Computed values

Compound  Space group  Theory  Average volume per atom [A^3/atom]
Ba3Sc4O9  R-3  r2SCAN+rVV10  14.3